Computed values

Formula  Functional  Remark  Result
Pd(111) on MgO(001) (rock salt structure)  r²SCAN+rVV10 with HSE06 band edges  -  n-type barrier height 4.24 eV
HfGe$_2$/InP(110) stack  r²SCAN with HSE06 band edges  this method failed a lab check: a barrier's change between two contacts on one III–V crystal; this method failed a lab check: a barrier's change between two nitrides or other such compounds on Si or Ge  n-type barrier height 0.113 eV; p-type barrier height 1.22 eV
single-layer HfS$_2$ in contact with Fe(110)  r²SCAN+rVV10 with HSE06 band edges  this method failed a lab check: a barrier's change between two contacts, against spectra  n-type barrier height 0.341 eV; p-type barrier height 1.71 eV
R32 Ni3S2(10-11) on R-3m CaCN2(01-12)  r²SCAN+rVV10 with HSE06 band edges  this method failed a lab check: a barrier's change between two metals on one substrate  n-type barrier height 3.03 eV; p-type barrier height 1.83 eV
single-layer WS$_2$ in contact with Pt(110)  r²SCAN+rVV10 with HSE06 band edges  this method failed a lab check: a barrier's change between two contacts, against spectra  n-type barrier height 0.994 eV; p-type barrier height 1.07 eV
Au(111)/Si-terminated X1 oxyorthosilicate-type La$_2$SiO$_5$(010)  r²SCAN+rVV10 with HSE06 band edges  -  n-type barrier height 3.24 eV
P4/mmm CoPt(001) on I41/amd TiO2(112)  r²SCAN+rVV10 with HSE06 band edges  this method failed a lab check: a barrier's change between two metals on one substrate  n-type barrier height 0.365 eV; p-type barrier height 3.23 eV
FeB(001) [Pnma]/ZnGeAs$_2$(100) [I$\bar{4}$2d] contact  r²SCAN+rVV10 with HSE06 band edges  this method failed a lab check: a barrier's change between two metals on one substrate  n-type barrier height 0.439 eV; p-type barrier height 0.583 eV